| Formula | Case | Theory | Remark | Ru 3d5/2 core-level binding energy relative to E_F (calibrated against one experimental peak) [eV] | XPS chemical shift of Ru 3d5/2 from the substrate component [eV] |
|---|---|---|---|---|---|
| Ru(0001) (clean surface) | surface Ru atom (bonded to 9 Ru, and to C and Al of the adsorbate; 0.1 Å above the adsorbate-free surface's top heavy atom; one of 2 alike) beside intact adsorbed AlEt3, coverage 0.99 per nm² | RPBE ΔSCF on r2SCAN+rVV10 geometries | its lab check passed, but had no case like this; partly dissociated, with a bond stretched by over 18% | 279.75 | -0.25 |